Simulation summary

Formula & Space group & Theory & Remark & Enthalpy of mixing ΔH_mix from the Cm end members Hf3ZrS5Se3 and Hf3ZrTe5Se3 [meV per atom] \\
\hline
Hf3ZrTeS4Se3 & Cm & MACE-MPA-0 (machine-learned potential) & doubtful: it includes the strain energy of another functional's geometry & 1.035 \\